DFT results

Formula	System	Theory	Remark	Log10 of the net rate per site in s⁻¹, ignoring competing reactions (150 °C)	Log10 of the net rate per site in s⁻¹, ignoring competing reactions (250 °C)	Log10 of the net rate per site in s⁻¹, ignoring competing reactions (350 °C)
clean (0001) facet of Ru	reaction HfCp(NMe2)3 → C11H22HfN3* + H* (by C-H scission; HfCp(NMe2)3 = (cyclopentadienyl)tris(dimethylamido)hafnium) at a full inhibitor layer of 1-octanethiol (bound by OctSH → C8H17S* + ½ H2; 5.7 per nm²), 10 Pa gas pressure, 1.57 nm² cell	transition-state theory on rev-vdW-DF2//r²SCAN+rVV10	not checked against measurements; from a constrained structure, not a true saddle; the final products' energy is unknown; the inhibitors move aside, over an unknown barrier; with estimated vibrations	-98.9	-81.4	-69.4
W(110) with a (2×1) array of threefold-coordinated O adatoms at a coverage of 0.5 ML	reaction Hf(NMe2)4 → Hf(NMe2)3* + NMe2* (Hf(NMe2)4 = tetrakis(dimethylamido)hafnium) at a full inhibitor layer of butanethiol (bound by BuSH → C4H9S* + ½ H2; 5.3 per nm²), 10 Pa gas pressure, 1.70 nm² cell	transition-state theory on optB88-vdW//r²SCAN+rVV10	not checked against measurements; from a constrained structure, not a true saddle; the final products' energy is unknown; with estimated vibrations	-73.2	-60.6	-52.0